crystal	case	theory	remark	result
gas-phase reaction WCl5 + SiH3OH → W(OSiH3)Cl4 + HCl	second reactant: a molecular model of a lone silanol, in its smallest model; surface modeled: silica	PW6B95-D3(BJ)//ωB97X-D3(BJ)	not checked against measurements; strong spin-orbit coupling is left out	activation enthalpy at 298 K (from separated reactants, doublet path) -4.5 kJ/mol
gas-phase protonolysis MoO$_{2}$Cl$_{2}$ + CH$_{3}$C(O)OH → MoO$_{2}$(CH$_{3}$C(O)O)Cl + HCl	-	PW6B95-D3(BJ)//ωB97X-D3(BJ)	the same calculation in ωB97M-V missed its lab check on activation energies	activation enthalpy at 298 K (from separated reactants, singlet path) 19.9 kJ/mol
gas-phase MeCp protonolysis Rh(MeCp)(1,3-cyclohexadiene) + CH$_{3}$SH → Rh(CH$_{3}$S)(1,3-cyclohexadiene) + MeCpH	MeCpH: 1-methylcyclopentadiene, chd: 1,3-cyclohexadiene	ωB97M-V//ωB97X-D3(BJ)	this method missed its lab check on activation energies; the saddle lies below the separated products; part of the path wasn't followed, so the barrier may be higher	activation enthalpy at 298 K (from separated reactants, singlet path) 92.1 kJ/mol
the gas-phase ligand exchange WOF4 + SiH2Cl2 → WH(O)F3 + SiHCl2F	-	r2SCAN-D4//ωB97X-D3(BJ) (ωB97X-V for some structures)	not checked against measurements	activation enthalpy at 298 K (from separated reactants, singlet path) 70.2 kJ/mol
protonolysis reaction WOFI$_{3}$(g) + HI(g) → WOI$_{4}$(g) + HF(g)	-	PW6B95-D3(BJ)//ωB97X-D3(BJ)	the same calculation in ωB97M-V missed its lab check on activation energies	activation enthalpy at 298 K (from separated reactants, singlet path) 39.6 kJ/mol
the gas-phase oxidative addition Rh(CH2CHCH2)(CO)2 + HF → RhH(CH2CHCH2)F(CO)2	-	ωB97M-V//ωB97X-D3(BJ)	this method missed its lab check on activation energies	activation enthalpy at 298 K (from separated reactants, singlet path) 151.2 kJ/mol
HfF$_{4}$ + CH$_{3}$CH(CH$_{3}$)OH → Hf(CH$_{3}$CH(CH$_{3}$)O)F$_{3}$ + HF (protonolysis, gas phase)	-	PW6B95-D3(BJ)//ωB97X-D3(BJ)	the same calculation in ωB97M-V missed its lab check on activation energies; the saddle lies below the separated products	activation enthalpy at 298 K (from separated reactants, singlet path) -11.4 kJ/mol
protonolysis reaction Sn(CH$_{3}$)$_{4}$(g) + CH$_{3}$SH(g) → Sn(CH$_{3}$S)(CH$_{3}$)$_{3}$(g) + CH$_{4}$(g)	-	PW6B95-D3(BJ)//ωB97X-D3(BJ)	the same calculation in ωB97M-V missed its lab check on activation energies	activation enthalpy at 298 K (from separated reactants, singlet path) 150.7 kJ/mol